Simulation summary

When B2H6(ads) on clean Ru(0001) (coverage 0.99 per nm², reacted: split into B2H5 (on Ru) and H (on Ru), 2 B-H bonds opened) is calculated with RPBE, the shortest bond length between an B atom of the adsorbate and an Ru atom of the surface is 2.21 Å.